formula  symmetry  theory  result
In₂CdF₄  I4/mmm, #139  PBEsol0  theoretical electronic band gap 1.79 eV
Zr₄AlN₃  Pm-3m, #221  DFT (PBEsol)  ΔH_f -0.97 eV per atom